BaHgGeSe4 [Ama2], +1.8% shear strain between [001] and [010] by DFT-r2SCAN → mean nearest-neighbor separation 2.531 Å, shortest Se nearest-neighbour distance 2.326 Å, maximum distance from Se to its first-shell neighbors 2.573 Å